Calculated properties

monoclinic ordered In₀.₂₅Ga₀.₇₅N (#8) / PET-OMAD-S (machine-learned potential) / bulk modulus: 165 GPa
Cr3Si-type V₃Ge, -0.5% uniaxial strain along [001] / HSE06 / density of states within about 0.2 eV of the Fermi level: 0.833 states/eV per atom / energy relative to the unstrained cell: -1.210 meV/atom / uniaxial stress, positive in tension: 0.803 GPa
trigonal Pb₂GeSSe₅ (#156), on the lattice of Sn2GeSSe5 / rVV10 / density of states within about 0.2 eV of the Fermi level: 0.718 states/eV per atom
monoclinic ZnHgCdMg₂Se₅ (#8) / optB88-vdW (remark: doubtful: it includes the strain energy of another functional's geometry) / formation energy: -0.81 eV per atom